Relaxed structures from a DFT study of Zn on Ga's site at the Ga core of the perfect 60° dislocation in GaAs (F-43m)

They can include metastable forms and reference structures, such as a clean host or a free molecule. Learned potentials proposed many of the starting structures, and made any amorphous part.

The defect in the dipole's cell (As288Ga287Zn, charge -1), relaxed in r2SCAN:
576
Lattice="18.9511 -19.7375 -0.8986 22.6495 19.7375 0.508 0 0 16.0337" pbc="T T T"
As 24.867 -0.403 -0.224
As 23.02 -3.709 0.013
Ga 18.339 -2.879 -0.001
Ga 25.314 -2.826 0.011
Ga 23.179 -6.166 0.142
As 16.102 -3.754 0.086
As 20.645 -16.859 0.211
Ga 23.025 -16.024 0.207
As 23.19 -13.557 0.236
As 25.609 -10.272 0.231
Ga 20.927 -9.452 0.223
As 20.874 -6.993 0.164
As 27.96 -6.915 0.206
Ga 16.269 -6.194 0.224
As 30.33 -3.429 0.193
Ga 16.118 -16.037 0.269
As 16.274 -13.582 0.328
Ga 25.555 -12.762 0.252
Ga 18.578 -12.741 0.267
As 18.623 -10.286 0.268
Ga 27.955 -9.431 0.27
Ga 30.301 -5.978 0.272
Ga 14.068 -9.481 0.387
As 14.013 -7.059 0.391
Ga 11.646 -3.019 0.417
As 11.14 -0.644 0.384
As 11.784 -10.29 0.513
Ga 32.86 -2.738 0.494
Ga 9.474 -6.369 0.622
As 7.162 -7.048 0.727
As 9.471 -3.986 0.745
As 40.425 -0.435 0.664
As 33.491 -0.314 0.735
Ga 35.899 0.442 0.692
As 36.458 2.866 0.839
Ga 5.169 -2.856 0.877
Ga 1.196 0.443 1.048
Ga 32.121 3.963 1.011
Ga 34.44 7.04 0.963
As 5.708 -0.439 1.074
Ga 8.134 0.331 1.068
As 8.823 2.744 1.139
As 29.891 3.098 1.147
As 32.128 6.355 1.062
Ga 27.558 7.078 1.24
Ga 29.813 10.281 1.166
Ga 11.36 3.452 1.266
As 11.317 6.003 1.251
Ga 13.654 6.923 1.327
As 13.659 9.445 1.276
As 27.521 9.499 1.26
Ga 16.004 10.272 1.349
Ga 25.331 13.59 1.341
Ga 25.461 3.741 1.371
As 18.408 6.151 1.408
As 25.311 6.19 1.354
Ga 20.716 6.979 1.402
As 20.67 9.443 1.376
Ga 22.974 10.282 1.351
As 23.027 12.739 1.381
As 16.064 12.76 1.355
Ga 18.424 13.557 1.397
As 25.502 16.042 1.421
As 14.447 -0.543 1.546
As 16.256 2.834 1.463
As 23.221 2.857 1.5
Ga 18.561 3.683 1.491
As 18.62 16.022 1.458
Ga 20.993 16.865 1.466
Ga 16.678 0.385 1.669
Ga 23.631 0.406 1.702
As 21.365 -0.437 1.754
As 28.291 -0.379 1.769
As 19.522 -3.716 2.025
Ga 21.799 -2.877 1.982
As 26.613 -3.647 2.054
Ga 14.934 -2.929 2.072
Ga 28.962 -2.74 2.145
Ga 30.255 0.891 2.096
Ga 19.535 -16.022 2.223
Ga 22.04 -12.732 2.241
As 22.094 -10.267 2.229
Ga 24.425 -9.448 2.225
As 17.422 -7.013 2.229
As 24.392 -6.974 2.161
Ga 19.7 -6.169 2.159
Ga 26.717 -6.12 2.184
As 17.199 -16.883 2.26
As 19.71 -13.563 2.263
Ga 15.18 -12.729 2.347
As 29.119 -10.316 2.294
Ga 17.484 -9.459 2.277
As 31.476 -6.885 2.307
As 15.2 -10.295 2.376
Ga 12.87 -6.266 2.413
As 12.751 -3.853 2.4
Ga 10.637 -9.522 2.54
Ga 33.853 -6.119 2.454
As 34.013 -3.634 2.503
As 10.614 -7.123 2.599
Ga 36.447 -2.862 2.569
As 36.967 -0.43 2.684
Ga 39.348 0.421 2.676
Ga 6.073 -6.207 2.755
Ga 8.461 -3.094 2.792
Ga 32.562 0.734 2.789
As 6.158 -3.775 2.856
Ga 35.459 3.79 2.863
As 35.54 6.212 2.945
As 2.269 -0.413 3.046
As 33.171 3.088 2.981
As 9.048 -0.727 3.095
Ga 4.648 0.438 3.076
As 5.205 2.865 3.107
Ga 7.654 3.622 3.138
Ga 30.991 7.112 3.088
As 30.963 9.516 3.147
Ga 28.753 3.899 3.16
As 7.761 6.114 3.162
As 28.713 6.31 3.227
Ga 10.141 6.893 3.234
As 12.67 2.705 3.309
As 24.112 9.458 3.349
Ga 12.489 10.323 3.258
Ga 26.393 10.307 3.28
As 26.425 12.744 3.329
Ga 13.148 0.235 3.429
As 26.593 2.902 3.402
Ga 14.992 3.635 3.424
As 14.881 6.122 3.355
As 21.885 6.157 3.412
Ga 17.21 6.965 3.398
Ga 24.163 7.008 3.359
As 17.181 9.443 3.362
Ga 19.511 10.263 3.381
As 19.572 12.729 3.398
Ga 21.9 13.565 3.395
Ga 24.431 16.891 3.44
As 19.771 2.858 3.521
Ga 22.05 3.698 3.483
As 22.096 16.024 3.46
As 17.899 -0.445 3.722
Ga 20.161 0.409 3.713
Ga 27.067 0.48 3.702
As 24.832 -0.431 3.771
As 23.021 -3.705 4.018
Ga 18.339 -2.88 4.007
Ga 25.33 -2.864 4.013
Ga 23.184 -6.166 4.148
As 16.102 -3.754 4.095
As 20.645 -16.859 4.219
Ga 23.025 -16.024 4.216
As 23.19 -13.557 4.245
As 25.609 -10.273 4.239
Ga 20.929 -9.45 4.231
As 20.876 -6.99 4.172
As 27.96 -6.917 4.213
Ga 16.269 -6.194 4.232
As 30.346 -3.444 4.207
Ga 16.12 -16.036 4.278
As 16.275 -13.581 4.336
Ga 25.555 -12.763 4.26
Ga 18.579 -12.74 4.275
As 18.624 -10.284 4.276
Ga 27.955 -9.433 4.279
Ga 30.305 -5.991 4.285
Ga 14.068 -9.481 4.396
As 14.012 -7.059 4.4
Ga 11.646 -3.02 4.425
As 11.139 -0.645 4.392
As 11.784 -10.289 4.521
Ga 32.876 -2.74 4.505
Ga 9.474 -6.37 4.631
As 7.161 -7.05 4.735
As 40.425 -0.435 4.672
As 33.506 -0.318 4.745
Ga 35.911 0.443 4.702
As 9.471 -3.987 4.754
As 36.459 2.868 4.847
Ga 5.169 -2.856 4.886
Ga 32.134 3.967 5.017
Ga 34.441 7.042 4.97
As 5.708 -0.439 5.082
Ga 8.134 0.331 5.077
Ga 1.196 0.443 5.056
As 8.823 2.744 5.147
As 32.128 6.357 5.07
As 29.897 3.111 5.153
Ga 27.56 7.072 5.248
Ga 29.812 10.279 5.173
Ga 11.36 3.452 5.274
As 11.316 6.003 5.259
Ga 13.654 6.923 5.335
As 13.658 9.445 5.283
As 27.521 9.494 5.267
Ga 25.331 13.59 5.35
Ga 25.454 3.731 5.405
As 18.408 6.151 5.416
As 25.314 6.181 5.358
Ga 20.715 6.979 5.411
As 20.67 9.442 5.385
Ga 16.003 10.271 5.357
Ga 22.974 10.281 5.361
As 23.027 12.739 5.39
As 16.064 12.76 5.362
Ga 18.424 13.557 5.405
As 25.502 16.042 5.429
As 16.256 2.834 5.471
As 23.215 2.857 5.509
Ga 18.561 3.684 5.5
As 18.62 16.022 5.466
Ga 20.994 16.865 5.474
As 14.446 -0.544 5.555
Ga 16.677 0.385 5.678
Ga 23.632 0.416 5.733
As 21.37 -0.44 5.758
As 28.274 -0.359 5.786
As 19.523 -3.715 6.033
Ga 21.801 -2.88 5.993
As 26.608 -3.654 6.07
Ga 14.934 -2.929 6.081
Ga 28.955 -2.766 6.132
Ga 30.265 0.905 6.081
Ga 19.536 -16.021 6.232
Ga 22.04 -12.732 6.25
As 22.095 -10.267 6.238
Ga 24.425 -9.449 6.233
As 17.422 -7.013 6.237
As 24.392 -6.974 6.169
Ga 19.701 -6.169 6.168
Ga 26.72 -6.132 6.194
As 17.2 -16.882 6.269
As 19.71 -13.563 6.272
As 29.12 -10.317 6.302
Ga 17.484 -9.459 6.285
As 31.479 -6.891 6.319
Ga 15.179 -12.73 6.355
As 15.199 -10.295 6.384
Ga 12.87 -6.266 6.422
As 12.751 -3.853 6.408
Ga 10.637 -9.522 6.549
Ga 33.855 -6.122 6.463
As 34.017 -3.637 6.515
As 10.613 -7.124 6.607
Ga 36.451 -2.863 6.579
As 36.971 -0.431 6.695
Ga 39.351 0.421 6.687
Ga 6.073 -6.208 6.763
Ga 8.46 -3.095 6.801
Ga 32.569 0.728 6.79
As 6.158 -3.776 6.864
Ga 35.459 3.788 6.872
As 33.169 3.085 6.991
As 35.538 6.211 6.953
As 9.048 -0.727 7.103
As 2.269 -0.413 7.055
Ga 4.648 0.438 7.085
As 5.205 2.865 7.116
Ga 7.654 3.621 7.146
Ga 30.993 7.113 7.098
Ga 28.759 3.9 7.179
As 7.761 6.113 7.17
As 28.715 6.31 7.237
Ga 10.141 6.892 7.242
As 30.963 9.515 7.156
As 12.669 2.705 7.317
Ga 12.49 10.318 7.269
Ga 26.393 10.304 7.287
As 26.425 12.741 7.337
Ga 13.147 0.234 7.437
As 26.596 2.91 7.428
Ga 14.992 3.635 7.432
As 14.881 6.121 7.363
As 21.885 6.156 7.42
Ga 17.209 6.964 7.407
Ga 24.165 7 7.368
As 17.181 9.442 7.37
As 24.113 9.453 7.356
Ga 19.51 10.262 7.389
As 19.572 12.729 7.407
Ga 21.9 13.566 7.403
Ga 24.431 16.891 7.449
As 19.771 2.856 7.53
Ga 22.049 3.697 7.501
As 22.096 16.025 7.468
As 17.903 -0.445 7.729
Ga 20.167 0.408 7.723
Ga 27.05 0.493 7.735
As 24.826 -0.432 7.791
As 23.02 -3.706 8.03
Ga 18.34 -2.88 8.016
Ga 25.329 -2.867 8.032
As 16.103 -3.753 8.103
As 20.645 -16.858 8.228
Ga 23.025 -16.024 8.224
As 25.609 -10.273 8.248
Ga 20.929 -9.45 8.24
As 20.877 -6.99 8.18
As 27.96 -6.919 8.224
Ga 16.269 -6.194 8.241
Ga 23.184 -6.168 8.158
As 30.34 -3.438 8.209
Ga 16.12 -16.036 8.286
As 16.275 -13.581 8.345
As 23.19 -13.557 8.253
Ga 25.555 -12.763 8.269
Ga 18.579 -12.74 8.284
As 18.624 -10.284 8.284
Ga 27.956 -9.437 8.288
Ga 30.303 -5.992 8.291
Ga 14.068 -9.481 8.404
As 14.013 -7.058 8.408
Ga 11.645 -3.02 8.433
As 11.138 -0.645 8.401
As 11.784 -10.289 8.53
Ga 32.876 -2.74 8.512
Ga 9.473 -6.37 8.639
As 7.161 -7.05 8.743
As 40.427 -0.435 8.681
Ga 35.909 0.443 8.71
As 9.471 -3.987 8.762
As 33.499 -0.317 8.755
Ga 5.169 -2.856 8.893
As 36.458 2.868 8.857
Ga 32.133 3.967 9.029
Ga 34.441 7.042 8.98
As 5.708 -0.439 9.091
Ga 8.134 0.331 9.085
Ga 1.197 0.443 9.065
As 32.129 6.357 9.08
As 8.823 2.744 9.156
As 29.898 3.112 9.169
Ga 29.812 10.279 9.183
Ga 11.36 3.451 9.283
As 11.316 6.002 9.268
Ga 13.655 6.921 9.344
Ga 27.561 7.072 9.261
As 13.66 9.441 9.292
As 27.521 9.494 9.275
Ga 25.454 3.732 9.438
As 18.407 6.15 9.424
As 25.314 6.182 9.37
Ga 20.715 6.978 9.421
As 20.67 9.442 9.393
Ga 16.004 10.27 9.366
Ga 22.974 10.282 9.366
As 23.027 12.739 9.396
As 16.066 12.758 9.372
Ga 18.425 13.556 9.414
Ga 25.331 13.589 9.357
As 25.502 16.042 9.437
As 16.256 2.834 9.48
As 23.215 2.857 9.524
Ga 18.561 3.683 9.51
As 18.623 16.021 9.475
Ga 20.995 16.865 9.483
As 14.447 -0.543 9.562
Ga 16.678 0.384 9.686
As 21.369 -0.44 9.77
As 28.272 -0.359 9.787
Ga 23.631 0.416 9.761
As 19.523 -3.715 10.042
Ga 21.801 -2.88 10.006
As 26.607 -3.654 10.084
Ga 14.934 -2.929 10.089
Ga 28.954 -2.768 10.141
Ga 30.263 0.904 10.09
Ga 19.535 -16.022 10.24
As 22.094 -10.267 10.246
Ga 24.425 -9.449 10.242
As 17.422 -7.013 10.245
As 24.391 -6.974 10.18
Ga 19.701 -6.169 10.177
Ga 26.72 -6.132 10.205
As 17.199 -16.882 10.277
As 19.71 -13.563 10.28
Ga 22.04 -12.732 10.258
As 29.119 -10.318 10.312
Ga 17.484 -9.459 10.294
As 31.479 -6.893 10.324
Ga 15.179 -12.73 10.364
As 15.2 -10.295 10.393
Ga 12.87 -6.265 10.43
As 12.751 -3.852 10.416
Ga 33.855 -6.123 10.471
As 34.017 -3.638 10.522
Ga 10.637 -9.522 10.557
As 10.613 -7.123 10.616
Ga 36.451 -2.863 10.586
As 36.969 -0.431 10.703
Ga 39.35 0.421 10.694
Ga 6.073 -6.207 10.772
Ga 8.461 -3.094 10.809
Ga 32.566 0.729 10.805
As 6.158 -3.775 10.872
Ga 35.457 3.787 10.882
As 33.167 3.086 11.003
As 35.538 6.211 10.962
As 9.048 -0.727 11.111
As 2.27 -0.414 11.064
Ga 4.648 0.437 11.093
As 5.205 2.865 11.124
Ga 30.991 7.113 11.109
Ga 7.654 3.621 11.155
Ga 28.757 3.898 11.199
As 7.761 6.113 11.179
As 28.714 6.309 11.248
As 30.964 9.516 11.164
As 12.67 2.706 11.326
Ga 10.141 6.891 11.251
Ga 12.491 10.317 11.275
Ga 26.393 10.306 11.296
As 26.425 12.743 11.345
Ga 13.149 0.235 11.445
Ga 14.992 3.635 11.441
As 14.881 6.121 11.372
As 21.885 6.156 11.429
Ga 17.21 6.964 11.416
Ga 24.162 7.01 11.376
As 17.181 9.442 11.379
As 24.111 9.46 11.362
Ga 19.511 10.262 11.397
As 19.572 12.729 11.415
Ga 21.901 13.565 11.411
As 19.77 2.857 11.538
As 26.596 2.906 11.451
Ga 22.049 3.696 11.519
As 22.096 16.024 11.477
Ga 24.431 16.89 11.457
As 17.901 -0.445 11.737
Ga 20.164 0.408 11.734
As 24.831 -0.427 11.809
Ga 27.066 0.482 11.762
As 23.02 -3.704 12.041
Ga 18.339 -2.879 12.025
Ga 25.328 -2.861 12.048
As 16.102 -3.753 12.111
As 20.645 -16.859 12.236
Ga 23.025 -16.024 12.232
Ga 20.928 -9.45 12.249
As 20.876 -6.99 12.189
As 27.96 -6.918 12.234
Ga 16.269 -6.194 12.249
Ga 23.183 -6.166 12.169
As 30.343 -3.45 12.213
Ga 16.118 -16.037 12.295
As 23.19 -13.557 12.262
Ga 25.555 -12.763 12.277
Ga 18.578 -12.74 12.292
As 18.624 -10.285 12.293
As 25.608 -10.273 12.257
Ga 27.955 -9.435 12.297
Ga 30.305 -5.994 12.295
As 16.275 -13.582 12.353
Ga 14.068 -9.48 12.412
As 14.013 -7.058 12.416
Ga 11.646 -3.019 12.442
As 11.139 -0.644 12.409
As 11.785 -10.288 12.538
Ga 32.873 -2.74 12.519
Ga 9.474 -6.369 12.648
As 40.425 -0.435 12.69
Ga 35.906 0.442 12.718
As 7.162 -7.048 12.751
As 9.471 -3.986 12.771
As 33.499 -0.318 12.766
Ga 5.169 -2.856 12.902
As 36.457 2.866 12.865
Ga 32.128 3.968 13.041
Ga 34.441 7.042 12.988
As 5.708 -0.439 13.099
Ga 8.135 0.331 13.093
Ga 1.196 0.443 13.074
As 32.13 6.359 13.089
As 8.823 2.744 13.164
As 29.894 3.118 13.189
Ga 29.813 10.281 13.191
Ga 11.36 3.451 13.291
As 11.317 6.003 13.276
Ga 27.56 7.075 13.271
As 13.659 9.444 13.302
As 27.522 9.497 13.284
As 18.408 6.15 13.433
As 25.309 6.196 13.371
Ga 13.654 6.923 13.353
Ga 20.716 6.979 13.429
As 20.67 9.442 13.401
Ga 16.004 10.271 13.375
Ga 22.974 10.282 13.376
As 23.027 12.739 13.406
As 16.064 12.759 13.38
Ga 18.424 13.557 13.423
Ga 25.331 13.59 13.366
As 25.502 16.042 13.446
As 16.256 2.834 13.488
As 23.221 2.853 13.53
Ga 18.561 3.683 13.519
Ga 25.457 3.752 13.462
As 18.62 16.022 13.484
Ga 20.994 16.864 13.492
As 14.447 -0.543 13.571
Ga 16.678 0.385 13.694
As 21.369 -0.436 13.774
As 28.287 -0.367 13.79
Ga 23.639 0.405 13.796
Ga 21.799 -2.876 14.016
As 19.523 -3.715 14.05
As 26.607 -3.647 14.096
Ga 14.935 -2.929 14.098
Ga 28.953 -2.745 14.129
Ga 30.254 0.884 14.056
Ga 19.535 -16.022 14.248
As 24.391 -6.974 14.188
Ga 19.7 -6.169 14.185
Ga 26.716 -6.121 14.213
As 17.199 -16.883 14.285
As 19.71 -13.564 14.289
Ga 22.04 -12.732 14.267
As 22.094 -10.267 14.255
As 29.119 -10.316 14.32
Ga 17.483 -9.459 14.302
Ga 24.425 -9.448 14.25
As 17.422 -7.013 14.253
As 31.477 -6.887 14.335
Ga 15.179 -12.73 14.372
As 15.199 -10.295 14.401
Ga 12.872 -6.264 14.438
As 12.752 -3.851 14.425
Ga 33.853 -6.12 14.48
As 34.012 -3.635 14.533
Ga 10.64 -9.519 14.566
As 10.615 -7.121 14.624
Ga 36.446 -2.862 14.595
As 36.966 -0.431 14.712
Ga 39.348 0.421 14.703
Ga 6.074 -6.207 14.78
Ga 8.461 -3.094 14.817
Ga 32.544 0.73 14.81
As 6.158 -3.775 14.881
Ga 35.455 3.787 14.89
As 33.167 3.083 15.011
As 35.538 6.21 14.97
As 9.049 -0.727 15.12
As 2.269 -0.414 15.072
Ga 4.648 0.438 15.102
As 5.205 2.865 15.133
Ga 30.994 7.119 15.116
Ga 7.654 3.622 15.163
Ga 28.724 3.907 15.203
As 7.761 6.113 15.187
As 30.966 9.521 15.173
As 12.67 2.706 15.334
As 28.72 6.318 15.257
Ga 10.141 6.893 15.259
Ga 12.489 10.322 15.285
Ga 26.393 10.307 15.304
As 26.589 2.888 15.429
Ga 14.992 3.635 15.449
As 14.881 6.122 15.381
As 21.886 6.157 15.437
Ga 17.21 6.965 15.424
Ga 24.164 7.008 15.385
As 17.181 9.443 15.388
As 24.112 9.459 15.373
Ga 19.511 10.263 15.406
As 19.572 12.729 15.424
As 26.425 12.744 15.354
Ga 21.9 13.565 15.42
Ga 13.149 0.235 15.454
As 19.771 2.857 15.546
Ga 22.051 3.696 15.516
As 22.096 16.024 15.486
Ga 24.431 16.891 15.466
As 17.901 -0.445 15.746
Ga 20.165 0.407 15.739
Zn 27.093 0.496 15.747
